Simulation summary

- TiSrLiH₆ (No. 216), Pt-for-Ti substitution, 1 in every 4 substituted: SevenNet-l3i5 (machine-learned potential) substitution energy E_sub -1.62 eV
- Si2GeSn (P3m1), (11-20) surface, 8.1 Å film, hydrogen-capped: PET-OMAD-S (machine-learned potential) excess energy per unit surface area vs. the bulk and free H₂ molecules 0.200 J m⁻²
- PtTe (No. 166), neutral Te vacancy defect, 28-atom supercell: GGA-PBE density of states within about 0.4 eV of the Fermi energy 0.487 states/eV per atom
- Ni2AlO4 (I41/amd): HSE (remark: not the ground state) highest spin moment of any atom 1.475 μ_B
- ZnLi₂Ge (No. 216): PET-MAD-S 1.6 (machine-learned potential) formation energy per atom -0.37 eV atom⁻¹
- TiSiC2 (R3m), neutral C vacancy (next to 3 Si and 1 Ti), 64-atom cell, from the pure elements: DFT-LDA (remark: doubtful: it includes the strain energy of another functional's geometry) energy of formation 2.12 eV
- L10 NiPd, (110) surface plane, film thickness 5.6 Å: GGA-PBEsol magnetization M 0.60 μB/atom
- ordered SnSe₀.₅Te₀.₅ (No. 12), (100) surface plane, film thickness 14.2 Å: DFT-LDA surface energy γ 0.41 J m⁻²
- KCl, (110)-oriented slab, t ≈ 11 Å, outermost K atoms replaced with Ag: RPBE valence band maximum below the vacuum level 6.91 eV
- 3C-GaP, Sb-for-P substitution, 1 in every 27 substituted: HSE computed largest eigenvalue gap in the neighborhood of the Fermi level 2.268 eV, computed HOMO-LUMO gap 2.268 eV [lab value: undoped GaP (F-43m): band gap = 2.26 eV (approximate)]
- β-ZrNCl, isolated sheet, 1 layer thick: r²SCAN CBM depth below vacuum 4.75 eV
- Ga₂AgCuSe₄ (No. 82): GGA-PBEsol crystal density 5.692 g/cm³, average nearest-neighbor distance 2.429 Å, length of lattice vector a 5.723 Å, cell length c 11.17 Å, mean separation ⟨d⟩ between silver and its 4 closest neighbors 2.575 Å, mean separation ⟨d⟩ between copper and its 4 closest neighbors 2.397 Å
- ThGe₂ (No. 141), (110) surface plane, film thickness 5.7 Å: GGA-PBEsol density of states within about 0.2 eV of the Fermi energy 0.618 states/eV per atom
- ZrCuSiAs (P4/nmm), (100) surface, 7.3 Å film: r²SCAN surface energy γ 1.72 J m⁻²
- In2Ga2TeSe3 (Fmm2): GGA-PBEsol V/N 25.7 Å3/atom
- TaMo3S8 (P-6m2), As substituting for S (site 4 of 4), 1 in 24: SevenNet-l3i5 (machine-learned potential) (remark: doubtful: it includes the strain energy of another functional's geometry) substitution energy E_sub 1.26 eV
- Sb2Ge3O9, sheet: r²SCAN length of lattice vector a 7.243 Å, b-axis lattice constant 7.247 Å, thickness between the outermost atoms 4.810 Å
- ordered Sn₀.₇₅Ge₀.₂₅O₂ (No. 21): HSE06@PBE computed electronic band gap 3.10 eV
- CSi₃ (No. 160): GGA-PBE length of lattice vector a 3.401 Å, cell length c 17.74 Å
- lacunar spinel Nb₄GaSe₈, neutral Se vacancy defect (4-fold site), 26-atom cell, chemical potentials of the pure elements: GGA-PBEsol energy of formation 2.79 eV
- A15 GaNb₃ (No. 223), Al-for-Ga substitution, 12.5% Al doping: r²SCAN length of lattice vector a 5.160 Å, average of the 12 shortest interatomic distances from the doping site 2.886 Å, change in average atomic volume -0.024 %
- YScInN3 (Amm2): B3LYP (remark: doubtful: it includes the strain energy of another functional's geometry) ΔH_mix relative to YSc₂N₃ (Cmcm) and YIn₂N₃ (Cmcm) 20.73 meV atom⁻¹
- V₂MgO₆ (No. 12), (010) surface plane, film thickness 3.5 Å: GGA-PBE average nearest-neighbor distance 1.732 Å, extent of the slab's atomic coordinates along the surface normal 2.371 Å, shortest interatomic distance d_min 1.667 Å
- InTi₃O₆ (No. 146): SevenNet-0 (machine-learned potential) Hill-averaged shear modulus GH 45.69 GPa, Hill-averaged Young's modulus 120.0 GPa, maximum zone-centre phonon frequency ω_max of the modelled cell 505.9 cm^-1, ΔH_mix relative to In₂O₃ (R-3c) and Ti₂O₃ (R-3c) 33.89 meV atom⁻¹
- ordered Hf₀.₅Zr₀.₂₅Ti₀.₂₅O₂ (No. 6), neutral Zr self-interstitial, 24-atom cell, chemical potentials of the pure elements: GGA-PBE (remark: doubtful: it includes the strain energy of another functional's geometry) energy of formation 3.44 eV
- W₂S₅O (No. 139): PET-MAD-S 1.6 (machine-learned potential) maximum zone-centre phonon frequency ω_max of the modelled cell 661.6 cm^-1
- MgGaInO₄ (No. 160), neutral Mg self-interstitial, 28-atom cell, chemical potentials of the pure elements: DFT-LDA (remark: doubtful: it includes the strain energy of another functional's geometry) energy of formation 1.69 eV
- ScAlO3 (R3c): MACE-MPA-0 (machine-learned potential) second-order elastic constant C44 101.5 GPa, νH 0.260, longitudinal wave velocity of the polycrystalline aggregate 8.927 km s⁻¹, S-wave velocity of the polycrystalline material 5.085 km s⁻¹, Debye temperature (elastic) 780.6 K [lab value: ScAlO3 (perovskite, Pnma): longitudinal speed of sound = 10.08 km/s (isotropic aggregate), transverse speed of sound = 5.72 km/s (isotropic aggregate value)]
- ordered In₀.₅Al₀.₅N (No. 8), neutral In vacancy defect (site 3 of 3), 36-atom supercell: GGA-PBE computed largest eigenvalue gap in the neighborhood of the Fermi level 0.337 eV, computed HOMO-LUMO gap 0.136 eV [lab value: In0.5Al0.5N (alloy, wurtzite, P63mc): optical gap = 2.56 eV (film, sputtered on sapphire, degenerate n-type 10^20-10^21 cm-3, Burstein-Moss shifted)]
- Cu₃InO₂ (No. 3), (100) surface plane, film thickness 13.6 Å: DFT-LDA electron work function 4.39 eV
- SnGeSi₁₀ (No. 6): GFN1-xTB (tight binding) longitudinal wave velocity of the polycrystalline aggregate 6.915 km s⁻¹, S-wave velocity of the polycrystalline material 3.788 km s⁻¹, Debye temperature (elastic) 443.3 K
- orthorhombic KO₄Cl, (001) surface plane, film thickness 10.9 Å: PET-MAD-S 1.6+D3(BJ) (machine-learned potential) surface energy γ 0.24 J m⁻²